DFT results

Crystal & Space group & Method & Remark & Surface energy per unit area [J m⁻²] \\
\hline
(100)-oriented Ca3Ga2Hf2SiO12 surface & I41/acd & r²SCAN & may be polar & 1.66 \\
(101)-oriented GeBrF3 surface & Cmc21 & r2SCAN+rVV10 & - & 0.11 \\
(111)-oriented CaO3 surface & Aea2 & r²SCAN & may be polar & 0.97 \\
(011)-oriented Rb3NaTe2 surface & Ibam & r²SCAN & - & 0.23 \\